DFT results

## OH-terminated α-cristobalite SiO$_{2}$(101), 4.9 single SiOH/nm², reaction O-SiH2(NEt2)* + OH → O-SiH(NEt2)(OH)* + H (ligand's substitution by a radical; following O-H* + SiH2(NEt2)2 → O-SiH2(NEt2)* + HNEt2; the grafted Si is bonded to one O of the surface), 1.63 nm² supercell
RPBE//r2SCAN+rVV10 results
remark: not checked against measurements; includes a rearrangement after desorption
desorption energy of the gas-phase product: -0.07 eV